Simulation summary

tetragonal CsLi3S2 (space group #115) / DFT-r2SCAN / conduction-band effective mass 0.43 mₑ
monoclinic Cu4Pb2SeSTe4 (space group #8) / DFT (LDA) (remark: doubtful: it includes the strain energy of another functional's geometry) / E_f -0.10 eV atom⁻¹
hexagonal Ir2Te (space group #194) / DFT-PBEsol / single-crystal elastic constant C33 280.6 GPa / single-crystal elastic constant C44 74.54 GPa / ν (Hill average) 0.365 / polycrystalline longitudinal elastic wave velocity v_l 4.325 km s⁻¹ / transverse sound velocity v_t of the polycrystalline aggregate 1.996 km s⁻¹ / Debye temperature from elastic constants 254.1 K
monoclinic Mg2PbZnTe4 (space group #6), +1% axial strain in the [100] direction / DFT-PBEsol / computed E_gap 0.65 eV
tetragonal LaY3Ag4O4 (space group #107), (100) plane strained biaxially by +1% / optPBE-vdW / mean density of states in a window of roughly ±0.4 eV centred on E_F 0.231 states/eV per atom
cubic NiSeTe (space group #198) / BEEF-vdW / optical reflectance for 589 nm light 61.06 % / n(589 nm) 2.414 / absorption index k at 589 nm 3.626 / n(193 nm) 1.628 / absorption index k at 193 nm 1.598
hexagonal YRu3Ni2 (space group #191) / PET-OMat-S (machine-learned potential) (remark: without LO-TO splitting) / ω_max(Γ) 289 1/cm
orthorhombic Ga5N2P2As (space group #44), +2% axial strain in the [010] direction / DFT-r2SCAN / d_max from P to its first coordination shell 2.325 Å / mean transverse strain ε_trans -0.544 %
MgCN2 (space group C2/m) / DFT (LDA) (remark: doubtful) / conduction-band effective mass 0.88 mₑ
monoclinic SbSe2 (space group #12), fixed AsSe2 cell / HSE06+D3 (remark: doubtful: the cell's symmetry or starting geometry may have kept it from a lower structure) / computed minimum direct band gap 1.495 eV
C4H6 (space group C2/m), -0.75% biaxial strain in the (001) plane / DFT (LDA) / conduction-band effective mass 0.87 mₑ
TiSOCl6 (space group P-1), -3% biaxial strain in the (001) plane / r²SCAN+D3(BJ) / E_strain 3.226 meV per atom / ⟨σ_∥⟩ (tension positive) -0.635 GPa
rhombohedral Sr3Al2O6 (tristrontium aluminate) (space group #167) / DFT-r2SCAN / computed E_gap 3.27 eV; vs experiment: Sr3Al2O6 (Pa-3): band gap = 6.3 eV
orthorhombic PtSi4 (space group #68) / DFT-r2SCAN / E_f -0.08 eV atom⁻¹
TaNb3C4 (space group Pm-3m) / PET-MAD-S 1.6 (machine-learned potential) / atomic volume 11.3 Å³/atom
Pb2SnTiO6 (space group Fm-3m), +2.25% biaxial strain in the (001) plane, other dimensions held / DFT-PBEsol (remark: doubtful) / reciprocal of the direction-averaged inverse hole effective mass 0.510 mₑ